Calculated properties

Crystal; Method; Remark; Result
amorphous (B2O3)0.22(GeO2)0.415(SiO2)0.366; r2SCAN+rVV10; a learned potential made the glass; "mass per unit volume 2.648 g cm⁻³; E-modulus 41.380 GPa; ⟨CN_cation⟩ 3.651; mean bond distance 1.594 Å; ΔE_form -2.363 eV/atom"
amorphous (HfO2)0.78(MgO)0.22; r2SCAN+rVV10; a learned potential made the glass; volumetric mass density 8.59 g cm⁻³
amorphous (Al2O3)0.439(TiO2)0.345(HfO2)0.216; r2SCAN+rVV10; a learned potential made the glass; "mass per unit volume 4.619 g cm⁻³; E-modulus 148.111 GPa; ⟨CN_cation⟩ 5.205; mean bond distance 1.906 Å; ΔE_form -3.319 eV/atom"
amorphous Ge11As44Te45; a learned potential; -; "density (d) 5.160 g cm⁻³; total atom concentration 31.589 atoms/nm³; ⟨r⟩ 2.731"
amorphous (ZrO2)0.57(HfO2)0.31(SrO)0.12; r2SCAN+rVV10; a learned potential made the glass; "mass per unit volume 6.474 g cm⁻³; E-modulus 119.630 GPa; ⟨CN_cation⟩ 6.419; mean bond distance 2.181 Å; ΔE_form -3.658 eV/atom"
amorphous La82Hf18 oxide; r2SCAN+rVV10; a learned potential made the glass; volumetric mass density 6.75 g cm⁻³
amorphous Ge32As38Se30; r2SCAN+rVV10; a learned potential made the glass; "mass per unit volume 4.736 g cm⁻³; E-modulus 32.363 GPa; ⟨CN⟩ 3.020; mean bond distance 2.457 Å; ΔE_form -0.026 eV/atom"
amorphous (Nb2O5)0.613(HfO2)0.387; r2SCAN+rVV10; a learned potential made the glass; "mass per unit volume 5.227 g cm⁻³; E-modulus 82.556 GPa; ⟨CN_cation⟩ 5.839; mean bond distance 2.004 Å; ΔE_form -3.028 eV/atom"
amorphous (HfO2)0.587(SiO2)0.326(Lu2O3)0.087; r2SCAN+rVV10; a learned potential made the glass; "mass per unit volume 7.309 g cm⁻³; E-modulus 116.336 GPa; ⟨CN_cation⟩ 5.631; mean bond distance 2.035 Å; ΔE_form -3.491 eV/atom"
amorphous (HfO2)0.58(SrO)0.42; r2SCAN+rVV10; a learned potential made the glass; volumetric mass density 7.14 g cm⁻³
amorphous (ZnO)0.8(SnO2)0.2; r2SCAN+rVV10; a learned potential made the glass; "mass per unit volume 5.867 g cm⁻³; E-modulus 99.048 GPa; ⟨CN_cation⟩ 4.515; mean bond distance 2.004 Å; ΔE_form -1.606 eV/atom"
amorphous (Al2O3)0.439(SrO)0.36(TiO2)0.201; r2SCAN+rVV10; a learned potential made the glass; volumetric mass density 3.54 g cm⁻³
amorphous Ge30Si16S54; a learned potential; -; "density (d) 2.659 g cm⁻³; total atom concentration 36.732 atoms/nm³; ⟨r⟩ 2.871"
amorphous (SiO2)0.57(MgO)0.43; r2SCAN+rVV10; a learned potential made the glass; volumetric mass density 2.67 g cm⁻³
amorphous Si88Sr7Ge5 oxide; r2SCAN+rVV10; a learned potential made the glass; "mass per unit volume 2.442 g cm⁻³; E-modulus 63.340 GPa; ⟨CN_cation⟩ 4.135; mean bond distance 1.721 Å; ΔE_form -2.918 eV/atom"
amorphous La65Al35 oxide; r2SCAN+rVV10; a learned potential made the glass; volumetric mass density 5.39 g cm⁻³
amorphous Al25Ti12.5O62.5 (at.%); r2SCAN+rVV10; a learned potential made the glass; volumetric mass density 3.47 g cm⁻³
amorphous Hf0.73Si0.27O0.839N0.774; r2SCAN+rVV10; a learned potential made the glass; volumetric mass density 8.31 g cm⁻³
amorphous Si15As6Se79; r2SCAN+rVV10; a learned potential made the glass; volumetric mass density 3.81 g cm⁻³
amorphous (Ga2O3)0.835(MgO)0.165; r2SCAN+rVV10; a learned potential made the glass; "mass per unit volume 5.037 g cm⁻³; E-modulus 117.800 GPa; ⟨CN_cation⟩ 4.613; mean bond distance 1.905 Å; ΔE_form -2.070 eV/atom"
amorphous (SiO2)0.52(SrO)0.35(CaO)0.13; r2SCAN+rVV10; a learned potential made the glass; "mass per unit volume 3.375 g cm⁻³; E-modulus 70.948 GPa; ⟨CN_cation⟩ 5.258; mean bond distance 2.176 Å; ΔE_form -3.200 eV/atom"
amorphous Fe69Zr19Sc12; DFT (r2SCAN); a learned potential made the glass; volumetric mass density 6.67 g cm⁻³
amorphous Fe60Ni20B20 (at.%); DFT (r2SCAN); a learned potential made the glass; volumetric mass density 7.57 g cm⁻³
amorphous (B2O3)0.307(SiO2)0.405(GeO2)0.288; r2SCAN+rVV10; a learned potential made the glass; "mass per unit volume 2.389 g cm⁻³; E-modulus 36.740 GPa; ⟨CN_cation⟩ 3.523; mean bond distance 1.550 Å; ΔE_form -2.468 eV/atom"